RhCl(CO)₂ on Si-terminated MnP-type RhSi(011) (cell axes b < a < c) pre-covered with 7.6 I/nm², periodic surface cell of 1.58 square nanometres
functional: RPBE//rev-vdW-DF2
remark: the same calculation in rev-vdW-DF2 missed its lab check on clean surfaces; it may split as it lands; it binds differently on the clean surface
adsorption energy difference from the bare surface (positive if weaker): 1.67 eV

a-In–Ga–Zn–O with cation ratio In:Ga:Zn = 1:2:1, Ga atom (bonded to 4 O; 3.77 Å from the defect) at an O vacancy (charge 0; the missing O was bonded to 2 In and 1 Ga; nearest metals Zn at 1.5 Å, Ga at 1.8 Å, In at 2.2 Å, In at 2.4 Å and In at 3.7 Å)
functional: r²SCAN
remark: not checked against measurements; a learned potential made the glass; with the core hole its sign may differ
initial-state Ga 1s core-level binding energy shift relative to the Ga average in the defect-free film: 0.16 eV
initial-state contribution to the Ga 1s binding energy shift, referenced to the same atom with no defect present: 0.11 eV

a-HfO₂/a-InGaZnO₄ stack, O atom (bonded to 1 Ga at 1.85 Å, 1 Zn at 1.96 Å and 1 In at 2.15 Å; 2.6 Å from the defect's centre; 5.2 Å into the amorphous InGaZnO4 from the interface) at an O vacancy (charge 0; 6.3 Å into the amorphous InGaZnO4 from the interface) in a stack
functional: HSE
remark: one small model of the interface; includes a wider rearrangement of the stack
q_O (IAO, ground state): -0.91 e

ZnO (zinc oxide), Ag_{Zn}-V_{Zn} associate, charge +1, spin 1, about C1 symmetry, nucleus: O with 3 Zn at 1.96 to 2.00 Å and 1 Ag at 2.25 Å, 6.22 Å from the atom with the most spin
functional: PBEsol on HSE06 geometries
remark: the ground state is unsure
¹⁷O Fermi contact term: 0.64 MHz
electron–nuclear dipolar coupling constant T for ¹⁷O (A∥ = A_iso + 2T): 0.85 MHz
¹⁷O NQCC: -3.08 MHz
Voronoi spin population of the atom: 0.003 electrons

4H-silicon carbide, Sc_{Si}-Cᵢ associate, Si k-site, spin moment 1 μB at q = 0, 0 μB at q = -1, not the ground-state structure at q = -1 but a metastable one
functional: HSE
remark: such values missed their lab check
lattice relaxation energy in charge state 0, starting from the relaxed structure of charge state -1: 0.57 eV
Huang–Rhys S of the final charge state 0 after a vertical transition at the geometry of charge state -1: 9.3
effective phonon energy at charge 0, 0/-1 configuration coordinate: 57 meV
lattice relaxation energy in charge state -1, starting from the relaxed structure of charge state 0: 0.57 eV
Huang–Rhys S of the final charge state -1 after a vertical transition at the geometry of charge state 0: 8.8
effective phonon energy at charge -1, 0/-1 configuration coordinate: 59 meV

Ge(001)–GeO₂ interface, Ge atom (bonded to 3 Ge at 2.49 to 2.50 Å; 3.9 Å from the defect's centre; 0.6 Å into the Ge from the interface) at interstitial H (charge -1; 2.6 Å into the amorphous GeO2 from the interface) in a stack
functional: PBEsol ΔSCF on HSE06 geometries
remark: atoms' shifts narrowly missed their lab check; one small model of the interface; atoms move off their sites; the H stays a proton, with its electrons on the stack's own atoms
Ge 2p BE shift vs. the same atom without the defect: -1.43 eV
initial-state contribution to the Ge 2p core-level shift relative to the same atom without the defect: -1.27 eV
Ge 2p ΔBE, final-state part (with defect minus without, same atom): -0.16 eV

amorphous indium zinc oxide with an atomic In:Zn ratio of 1:2, Zn atom (bonded to 4 O; 3.47 Å from the defect) at an O vacancy holding one H (charge +1; as H on metal; the missing O was bonded to 4 Zn; nearest metals Zn at 1.9 Å, Zn at 1.9 Å, Zn at 2.0 Å, Zn at 2.5 Å and Zn at 3.5 Å)
functional: r²SCAN
remark: such values missed their lab check; a learned potential made the glass
⁶⁷Zn NMR quadrupolar coupling parameter C_Q: -22.5 MHz
electric-field-gradient (EFG) asymmetry η: 0.35

short-circuited Pt/BaTiO₃/Pt heterostructure (tetragonal P4mm film, all layers (001)-oriented), 17 cation planes, TiO₂-terminated, fcc Pt strained to the film, abrupt single-domain model, Hf in place of all the outermost cations at the top interface, polarized toward the top interface
functional: RPBE on r²SCAN+rVV10 geometries
remark: not checked against measurements; a band edge may be pinned at the Fermi level; carriers spilled into the film in r2SCAN+rVV10, so barriers and fields reflect a pinned band edge, not the interface in the reference capacitor
top-interface n-type SBH change from its stoichiometric value: 0.74 eV

monoclinic hafnia, Si_{Hf}-Cuᵢ associate, charge +2, spin 1/2, about C1 symmetry, nucleus: O with 1 Cu at 1.95 Å and 3 Hf at 2.13 to 2.27 Å, 1.95 Å from the atom with the most spin
functional: HSE
¹⁷O HFC principal value A_ii (lowest in magnitude): -21.0 MHz
oxygen-17 hyperfine interaction tensor eigenvalue with the middle absolute value: -21.1 MHz
principal component of A(¹⁷O) with the largest absolute value: -64.2 MHz
core-polarization contribution to the ¹⁷O isotropic hyperfine coupling constant: 11.2 MHz

polar orthorhombic (Pca21) HfO2 with Ca on 6.25% of the cation sites and compensating vacancies on 3.12% of the O sites, (111) film at 0% biaxial strain, one quasi-random Hf30Ca2O62 cell, uniform polarization reversal through the tetragonal structure
functional: r²SCAN+rVV10
remark: the tetragonal structure is distorted
V_TS per cation: 33.68 Å3
computed band gap (at the transition state): 4.24 eV

wurtzite AlN (P63mc), Co on Al's site, charge -2, spin 1, about C1 symmetry, nucleus: Al with 4 N at 1.88 to 1.89 Å, 5.02 Å from the atom with the most spin
functional: r²SCAN on HSE06 geometries
remark: the isotropic part lacks core polarization
²⁷Al isotropic hyperfine coupling constant: 3.52 MHz
²⁷Al anisotropic hyperfine constant b (A∥ = a + 2b): 0.39 MHz

α-cristobalite SiO2(101) with 4.9 single silanols per nm², reaction O-Ni(dmamp)* + H2O → O-Ni(OH)* + Hdmamp (co-reactant's ligand exchange; following O-H* + Ni(dmamp)2 → O-Ni(dmamp)* + Hdmamp; the grafted Ni is bonded to one O and one OH of the surface; dmamp = 1-dimethylamino-2-methyl-2-propoxo), 1.63 nm² cell
functional: r²SCAN+rVV10
remark: this method missed its lab check on barriers; a lower path may exist; a spin crossing wasn't calculated; the reference surface isn't in its lowest form; the reference surface relaxed to a lower form
activation barrier relative to the adsorbed state: 0.43 eV
reverse activation barrier measured from the adsorbed final state: 0.20 eV
E_a,overall incl. desorption (largest energy increase from any state to a later one): 1.83 eV

ZrB2 (P6/mmm), Pt on B's site
functional: PBEsol on r²SCAN geometries
remark: not checked against measurements; may not be converged with the cell's size
dissolution energy of Pt with elemental bulk Pt and B as reference states: 3.77 eV

isolated W adatom on Cu(111) with 25% Bi in the top layer
functional: RPBE
remark: not checked against measurements; the adatom is metastable, as it's lower once it enters or rearranges the surface; functionals disagree on its spin; the added element's arrangement is assumed
surface migration energy by the hopping mechanism, easiest direction: 0.665 eV

Mo/o-ZrO₂/Mo stack in short circuit ((001)-oriented Pca2_1 film, (110)-oriented metal), 8 cation planes thick, bcc Mo strained to fit the film, abrupt single-domain model, polarization counted from cubic fluorite, with 1/2 N added for each outermost cation at its top interface, polarized away from the top interface, at the interface that the polarization points away from
functional: r²SCAN+rVV10
remark: not checked against measurements
2D density of Zr(film)···Mo(electrode) close contacts: 25.0 per nm²
minimum distance between Zr in the film and Mo in the electrode: 2.91 Å
average Zr(film)–Mo(electrode) contact distance: 3.51 Å

GaAs (gallium arsenide), point defect Pd_{Ga}, spin-polarized, total moment 2 μB at charge state -1 and 1 μB at charge state -2
functional: HISS
remark: the spin is unsure; such values missed their lab check
vertical PL energy, conduction band electron captured by the defect at q = -1: 0.33 eV
vertical optical ionization energy, electron to the conduction band, initial charge state -2: 0.65 eV
vertical emission energy for radiative capture of a hole by the defect in charge state -2: 1.07 eV
vertical photoionisation energy for hole release from charge state -1: 1.39 eV